Computed values

1. Zr2Pd2In (space group P4_2/mnm): DFT-PBE crystal density 8.66 g cm⁻³, signed distance to the hull of all other phases (positive above) -63 meV/atom, E_coh per atom 5.10 eV/atom, DOS at the Fermi level 0.67 per eV per atom
2. KEuW2O6 (space group Fm-3m): DFT-r2SCAN crystal density 8.83 g cm⁻³, signed distance to the hull of all other phases (positive above) 85 meV/atom, E_coh per atom 6.06 eV/atom, DOS at the Fermi level 0.26 per eV per atom
3. B2O3-I: DFT-HSE06 heat of formation -2.5 eV/atom [experimental value: formation enthalpy = -1272 kJ/mol, or -2.637 eV/atom (hexagonal)]
4. TiV2S4 (space group C2/m): DFT-PBEsol (remark: the magnetic order is undecided) magnetic moment 0.1 μB/atom
5. KPb3BiO5 (space group P4/nmm): r2SCAN+rVV10 volume 20 Å³/atom
6. Mg2ZnP2 (space group P-3m1): DFT-r2SCAN crystal density 3.19 g cm⁻³, signed distance to the hull of all other phases (positive above) 34 meV/atom, E_coh per atom 2.95 eV/atom
7. Cs2In3Br9 (space group P-3m1): r2SCAN+rVV10 magnetic moment 0.0 μB/atom
8. Li4AgCl5 (space group I-4): DFT-r2SCAN volume 22 Å³/atom
9. In3GaP4 (space group P-43m): DFT-HSE06 heat of formation -0.4 eV/atom
10. PdBe2 (space group Fddd): DFT-r2SCAN magnetic moment 0.0 μB/atom
11. Tl2Cu2ZrS4 (space group P42/mcm): r2SCAN+rVV10 crystal density 6.17 g cm⁻³, signed distance to the hull of all other phases (positive above) 93 meV/atom, E_coh per atom 4.29 eV/atom
12. ScB3O6 (space group C2): DFT-r2SCAN volume 11 Å³/atom